According to MACE-MPA-0 (machine-learned potential), a N atom occupying a B lattice site in AlB2-type YB2 (P6/mmm, #191) (under -1% of biaxial strain in the (0001) plane, 1 in 16) has a ΔE_sub of 0.71 eV.
At the rev-vdW-DF2 level, a Zr atom occupying a Bi lattice site in SnBiSbTe4 (R3m, #160) (1 in 4) shows a ΔE_sub of -1.04 eV.